Simulation summary

Electrons in beta-MoO3 (P21/c) was studied in HSE06+SOC, where its thermoelectric power at 900 K and a carrier density of 1e+18 cm⁻³ equals -730 uV/K, its thermoelectric power at 900 K and a carrier density of 1e+19 cm⁻³ equals -532 uV/K, its thermoelectric power at 900 K and a carrier density of 1e+20 cm⁻³ equals -334 uV/K and its thermoelectric power at 900 K and a carrier density of 1e+21 cm⁻³ equals -140 uV/K. α-GaO(OH) (Pnma, orthorhombic) (at 300 K) was studied in r²SCAN, where its frequency at which the normalised accumulated lattice thermal conductivity for 100 nm crystallites reaches 50% equals 122 cm⁻¹ and its frequency at which the normalised accumulated lattice thermal conductivity for 100 nm crystallites reaches 90% equals 292 cm⁻¹. monoclinic ordered Mg0.8Zn0.2O (C2/m, monoclinic) was studied in r²SCAN, where its constant-volume specific heat capacity at 298 K equals 0.779 J g⁻¹ K⁻¹. Electrons in Ba2SrS3 (Immm) was studied in HSE06+SOC, where its thermoelectric power at 300 K and a carrier density of 1e+18 cm⁻³ equals -498 uV/K, its thermoelectric power at 300 K and a carrier density of 1e+19 cm⁻³ equals -303 uV/K, its thermoelectric power at 300 K and a carrier density of 1e+20 cm⁻³ equals -128 uV/K and its thermoelectric power at 300 K and a carrier density of 1e+21 cm⁻³ equals -31 uV/K.